{"compound": "TiPt2Ga", "space_group": "P63/mmc", "method": "PBEsol", "remark": "without LO-TO splitting", "highest zone-center phonon frequency [cm⁻¹]": 246}
{"compound": "BaGa3Mg", "space_group": "I4mm", "method": "PET-OMAD-S (machine-learned potential)", "remark": "without LO-TO splitting", "highest zone-center phonon frequency [cm⁻¹]": 250}
{"compound": "Cu5Si", "space_group": "P-62m", "method": "WC", "remark": "without LO-TO splitting", "highest zone-center phonon frequency [cm⁻¹]": 319}
{"compound": "Ga5AlP4Sb2", "space_group": "Pmm2", "system": "+1.5% biaxial strain in the (001) plane, other dimensions held", "method": "MACE-MPA-0 (machine-learned potential)", "remark": "without LO-TO splitting", "highest zone-center phonon frequency [cm⁻¹]": 377}
{"compound": "Au5Al", "space_group": "Cmmm", "method": "HSE12s", "remark": "without LO-TO splitting", "highest zone-center phonon frequency [cm⁻¹]": 180}
{"compound": "TiTaMnNi", "space_group": "F-43m", "method": "HSE06", "remark": "doubtful: a missing or small moment may come from starting with too little spin, or none; without LO-TO splitting", "highest zone-center phonon frequency [cm⁻¹]": 267}
{"compound": "ordered In0.5Al0.5Sn", "space_group": "P4/mmm", "method": "PBEsol", "remark": "without LO-TO splitting", "highest zone-center phonon frequency [cm⁻¹]": 192}
{"compound": "Ba2AsTaO6", "space_group": "Fm-3m", "method": "r2SCAN", "remark": "without LO-TO splitting", "highest zone-center phonon frequency [cm⁻¹]": 775}